DFT results

At the r2SCAN with semicore states level, an O atom (bonded to 2 In and 2 Ga at 1.84 to 2.33 Å) in am-InGaZnO₄ (quenched, defect-free, sample ID 6) (remark: such values missed their lab check; a learned potential made the glass) shows a quadrupole coupling C_Q of ¹⁷O of -3.47 MHz.